formula; case; theory; remark; quadrupole coupling C_Q of ¹⁷O [MHz]; field-gradient asymmetry η
a-InGaZnO4 obtained at a quenching rate of 3 K ps⁻¹; O atom (bonded to 3 In and 1 Ga at 2.02 to 2.29 Å), non-defective cell, melt-quench realization 8; r²SCAN; "such values missed their lab check; a learned potential made the glass"; 3.19; 0.40